Computed values

formula  space group  system  theory  remark  ΔEf [eV atom⁻¹]
HfSn3O8  Pm, no. 6  -  DFT-PBEsol  -  -2.18
La3FeAl2O9  P4/mmm  -  DFT (LDA)  doubtful: it includes the strain energy of another functional's geometry  -3.36
W2HfSnS8  C2/m, no. 12  -  DFT-PBEsol  -  -0.77
Al3AsSb2  P3m1  -  DFT-PBE  -  -0.24
Sc2GaN3  P-3m1  -  MACE-MPA-0 (machine-learned potential)  -  -1.32
ordered MoS1.5Se0.5  P-6m2, no. 187  P-6m2 ordered phase, 15% dissimilar pairs  DFT (LDA)  doubtful: it includes the strain energy of another functional's geometry  -1.06
Sn5Si7  Cm, no. 8  -  DFT-PBE  -  0.16
ordered Zr0.5Ti0.5WSi2  Pmm2, no. 25  -  DFT-r2SCAN  -  -0.21